We ran HSE06 on ordered Ge0.25Si0.75 (space group P-6m2) and found that its computed E_g is 0.9 eV. We ran PBEsol on GaPOSeS2 (space group P1) and found that its bulk elastic modulus is 24 GPa. We ran HSE06 on Zn3S2Se (space group Pmn2_1) and found that its computed minimum direct band gap is 2.758 eV. When Ca2OsO6 (space group P-3) is calculated with PBEsol, the elastic modulus C44 is 8.19 GPa and the Hill-averaged Poisson ratio is 0.363. We ran r2SCAN on La3BiO3 (space group C2/m) and found that its a is 13.94 Å, its lattice constant b is 4.165 Å, its unit-cell parameter c is 12.41 Å, its D_calc is 7.088 g/cm3, its nearest-neighbor distance averaged over all atoms is 2.507 Å and its lattice parameter β (conventional cell) is 118.8 °. We ran rVV10 on K2ThIBr5 (space group Cm) and found that its highest zone-center phonon frequency of the computed cell is 171.1 cm^-1 and its excess enthalpy over a mechanical mixture of P-31m K2ThI6 and P-31m K2ThBr6 is 0.403 meV atom⁻¹. When ordered AlP0.25As0.75 (space group Amm2) (6 GPa) is calculated with SCAN0, the computed E_g is 2.7 eV. We ran TPSS on Al4Sn (space group I4/m) and found that its atomic volume is 18 Å^3/atom. We ran r2SCAN on Zr2AgAuZn2 (space group P-6m2) (7.5 GPa) and found that its lowest optical-branch frequency at the BZ center (negative for an imaginary mode) is 87.99 cm^-1. We ran BEEF-vdW on AgSc2In (space group P4/mmm) and found that its density of states within about 0.2 eV of the Fermi energy is 1.157 states/eV per atom. When TiRhP (space group P-62m) is calculated with revTPSS, the atomic volume is 14 Å^3/atom. When Ir5Ni (space group P4/mmm) (+1% biaxial strain in the (110) plane) is calculated with vdW-DF, the atomic volume is 15 Å^3/atom.